Q: What does SCAN give for gallium antimonide-I?
A: The lattice parameter a is 6.119 Å.
In the lab, it shows a = 6.08 Å (sphalerite, single crystal, whisker, electron diffraction).